DFT results

Q: What does PET-OMAD-S (machine-learned potential) give for WRuO4 (I41md) (remark: doubtful: the cell and its end members may not have kept one structure)?
A: The ΔE_mix vs. P42/mnm RuO2 and P42/mnm WO2 is -127.6 meV/atom.